Calculated properties

rev-vdW-DF2 gives adsorbed OH on the silicon-terminated (111) surface of CoSi2 already bearing 5.4 SiCl per square nanometer (1.12 nm² cell) a nearest-neighbour O_ads–Si_surf distance of 1.67 Å and a r(O–H) within the adsorbate of 0.97 Å.
vdW-DF2 predicts that acetylacetone (enol) adsorbed on bare NiSi(010), in the setting Pnma, whose b is the shortest axis (coverage 0.89 per nm², intact) (remark: the thin slab distorts; the surface is metastable, as it has a lower form) has a shortest interfacial O-Si bond, adsorbate O to substrate Si of 1.81 Å.